{"compound": "reaction Rh(C2H4)(Cp)* → Rh(C2H4)* + (Cp)* on Rh(100)", "method": "r²SCAN+rVV10//rev-vdW-DF2", "remark": "the same calculation in rev-vdW-DF2 missed its lab check; a bond is so stretched that an adsorbate may be little more than its pieces; a pose with a barely broken bond is lower; the barrier may be far too high, as the path may not begin at the reactant's lowest pose", "activation barrier from the adsorbed reactant [eV]": 0.83}
{"compound": "Ir(CH2CHCH2)(CO)3* → Ir(CO)3* + CH2CHCH2* on Ir(100)", "method": "r²SCAN+rVV10//rev-vdW-DF2", "remark": "the same calculation in rev-vdW-DF2 missed its lab check; it probably has a faster way to split", "activation barrier from the adsorbed reactant [eV]": 0.38, "energy of the transition state relative to the gas-phase reactant [eV]": -5.40}